Calculations on Ti2NbWCo8 (Pmm2) with SevenNet-l3i5 (machine-learned potential) (remark: without LO-TO splitting) yield an ω_max(Γ) of 346 cm-1.
With PBE+D2, we obtain for NiAsSe3 (C2/m) (biaxial ε_∥ = -3.6%, (001) plane) a density of states within about 0.2 eV of the Fermi energy of 0.619 states/eV per atom.
With RPBE, we obtain for Sn2V3Nb3 (R32) (biaxial ε_∥ = +0.8%, (0001) plane) a density of states within about 0.2 eV of the Fermi energy of 1.285 states/eV per atom.
With DFT (PBE), we obtain for NbTaC2 (P-6) (under uniaxial strain of +2.25% in the [0001] direction, other dimensions fixed) an avg. NN distance r_NN of 2.182 Å, a distance from tantalum to the closest atom in its first coordination shell of 2.157 Å and a first-shell Ta bond distance (max.) of 2.225 Å.